[HSE06 ΔSCF on r2SCAN+rVV10 geometries] non-crystalline SiO2 carrying 4.1 OH per nm² of surface, N atom (in C12H31MoN4; bonded to 2 C and Mo) of reacted Mo(NtBu)2(NMe2)2 (turned into C12H31MoN4 (with H from the slab, on O)), surface coverage 0.34 nm⁻² (remark: not checked against measurements; one small patch, and a learned potential made the glass; the surface is metastable, as it has a lower form; other products may be lower): core-level N 1s binding-energy shift (relative to N bonded to 2 C and Mo in gaseous Mo(NtBu)2(NMe2)2) = -0.10 eV